formula	space group	case	theory	remark	result
MgCdZn6O8	No. 44	-	GGA-PBE	-	effective mass of electrons 0.17 mₑ
MoSSe	Cm	sheet, 3 layers	HSE06@PBE	doubtful	ionization potential 5.28 eV
rubidium graphite	No. 191	N_C defect (site 2 of 2), doped with 12.5% nitrogen	GGA-PBE	-	DOS near E_F (about ±0.4 eV) 0.216 states/eV per atom
HfSi5N8	No. 6	Bi_Si defect (site 5 of 5), on 1 of 15 sublattice sites	GGA-PBE	-	energy of substitution 7.13 eV
ordered CsBr0.5Cl0.5(11-20) slab	No. 166	10.0 Å thick layer	GGA-PBE	-	ionization potential 5.33 eV
ordered InSe0.75S0.25	No. 12	two-dimensional (2D) nanosheet, N = 2 layers	r2SCAN+D3(BJ)	-	electron affinity χ 4.39 eV
Fe3Co2Al(110) slab	No. 123	7.9 Å thick layer	GGA-PBEsol	-	workfunction 4.85 eV
ordered Ga0.75Al0.25As(010) slab	No. 8	5.9 Å thick layer	PBE0@PBE	-	electron affinity χ 3.95 eV
NbWAlC	No. 187	V_W[0] defect, cell size N_atoms = 32	DFT-LDA	-	DOS near E_F (about ±0.4 eV) 0.372 states/eV per atom
VNiSi	No. 216	-	GGA-PBE	-	unit cell dimension a 5.482 Å; crystallographic density D_x 5.554 g/cc; mean nearest-neighbor separation 2.374 Å; smallest interatomic separation 2.374 Å
TiNbRuMo	No. 216	Ru_Ti[0] defect, 32-atom supercell, elemental reference states	PET-MAD-S 1.6 (machine-learned potential)	-	defect formation enthalpy ΔH_f 0.32 eV
magnesium monosulfide(10-10) slab	No. 186	6.9 Å thick layer	r²SCAN	doubtful: it includes the strain energy of another functional's geometry	surface formation energy 0.70 J/m2
Sr2PdO3(001) slab	No. 71	19.1 Å thick layer	HSE06@PBE	-	computed E_g 1.95 eV
gallium monophosphide	-	V_Ga[0] defect, cell size N_atoms = 32	PBE+D3(BJ)	doubtful: the moment doesn't fit the electron count, so bands are partly filled on this k-mesh	net μ_spin per cell 1.834 μ_B; maximum atom-resolved spin moment 0.159 μ_B
La2ScAlO6	R-3	-	PW91	doubtful	effective mass of electrons 2.83 mₑ
Ga2Al3Sb4As	No. 160	Hg_Ga defect (site 1 of 2), doped with 16.7% mercury	GGA-PBE	-	unit cell dimension a 4.344 Å; c 53.19 Å; average distance from the dopant site to its 4 nearest neighbors 2.781 Å; atomic volume change ΔΩ/Ω_0 0.788 %